## Ca2Zr3O8 (C2/m)
hybrid DFT (HSE06) results
calculated band gap: 5.46 eV